- K3RbCd2Cl4Br4 (Amm2): MS1 (remark: doubtful: the cell and its end members may not have kept one structure) enthalpy of mixing ΔH_mix from the I4/mmm end members Rb2CdCl2Br2 and K2CdCl2Br2 0.888 meV/atom